First-principles data

When Pbcn MgNb2O6(100) on Pnma Ca2SiO4(010) is calculated with r2SCAN+rVV10 with HSE06 band edges, the VBO (MgNb₂O₆ − Ca₂SiO₄) is -0.21 eV and the CBO (MgNb₂O₆ − Ca₂SiO₄) is -0.96 eV.
We ran r2SCAN with hybrid band edges on amorphous Zr₀.₇La₀.₃O₁.₈₅/GaN (remark: a learned potential made the glass) and found that its hole tunneling barrier is 1.181 eV.
When the interface between Pd₂As and AlN(101̄0) is calculated with r2SCAN with HSE06 band edges (remark: this method failed its lab check), the electron barrier height is 3.21 eV and the hole barrier height is 2.40 eV.
When amorphous Ta0.6Ti0.4O2.3 on Si is calculated with DFT (r2SCAN) (remark: a learned potential made the glass; this method failed its lab check), the insulator density is 5.520 g/cm^3 and the ε_inf (insulator) is 4.055.
We ran HSE06 + SOC on the Zn₀.₆₈₇₅Hg₀.₃₁₂₅Te–Zn₀.₅₆₂₅Mg₀.₄₃₇₅Se₀.₁₂₅Te₀.₈₇₅ heterointerface on GaSb(001) and found that its CBO (Zn0.5625Mg0.4375Se0.125Te0.875 − Zn0.6875Hg0.3125Te) is 0.635 eV, its VBO (Zn0.6875Hg0.3125Te − Zn0.5625Mg0.4375Se0.125Te0.875) is 0.569 eV, its calculated bandgap of Zn0.6875Hg0.3125Te is 1.115 eV and its calculated bandgap of Zn₀.₅₆₂₅Mg₀.₄₃₇₅Se₀.₁₂₅Te₀.₈₇₅ is 2.320 eV.
We ran r2SCAN+rVV10 with HSE06 band edges on Ti(0001) deposited on Sn-terminated SrSnO₃(010) (orthorhombic perovskite type) (remark: the interface didn't stay intact) and found that its electron barrier height is -0.11 eV.
When the P6₃/mmc Ti(0001)/R3̄m As(0001) interface is calculated with r2SCAN+rVV10, the interfacial work of separation is 2.86 J m-2, the minimum interfacial distance is 2.47 Å and the Φ(Ti) − Φ(As) is 0.39 eV.
We ran r2SCAN+rVV10 with HSE06 band edges on R-3m RbPrSe2(10-14) on P63/mmc MoTe2(0001) (remark: 4f levels left out) and found that its VBO (RbPrSe₂ − MoTe₂) is 0.00 eV and its CBO (RbPrSe₂ − MoTe₂) is 1.31 eV.
When crystalline W3YN4 on amorphous HfSiO4 with 7 O/nm² between them is calculated with r2SCAN with HSE06 band edges (remark: a learned potential made the glass; doubtful), the hole barrier height is 3.96 eV.
We ran DFT (r2SCAN) on the interface between Na and SiGe(001) and found that its interfacial energy is -0.08 J m-2.
We ran r2SCAN+rVV10 on the Pm3̄m Ti₃AlC(110)/Imma MgB₇(010) interface and found that its minimum interfacial distance is 2.12 Å and its interface dipole barrier is -0.39 eV.
We ran HSE06 + SOC on the Ga₀.₄₃₇₅Al₀.₅₆₂₅N–In₀.₁₂₅Al₀.₁₂₅Ga₀.₇₅N heterointerface on GaN(0001) (remark: this method failed a lab check: barrier for holes) and found that its VBO (Ga0.4375Al0.5625N − In0.125Al0.125Ga0.75N) is -0.422 eV.
We ran r2SCAN+rVV10 on Fm-3m PbS(110) on Pnma YAlO3(100) and found that its interfacial work of separation is 0.70 J m-2, its minimum interfacial distance is 2.39 Å and its interface dipole barrier is -0.12 eV.
We ran DFT (r2SCAN) on the interface between Nb₃Ir and 3C-SiC(110) and found that its interfacial energy is 1.94 J m-2.
When amorphous Hf0.8Al0.2O1.16N0.5 on 4H-SiC is calculated with DFT (r2SCAN) (remark: a learned potential made the glass), the insulator density is 8.576 g/cm^3 and the ε_inf (insulator) is 4.804.
When Pm-3m KZnF3(100) on P4/nmm PbClF(001) is calculated with r2SCAN+rVV10, the interfacial work of separation is 0.62 J m-2, the minimum interfacial distance is 2.48 Å and the interface dipole barrier is 0.82 eV.